B2 LiAg
functional: WC
D(E) averaged from about 0.2 eV below to about 0.2 eV above E_F: 0.296 states/eV per atom
⟨v_F⟩: 10.01 10⁵ m/s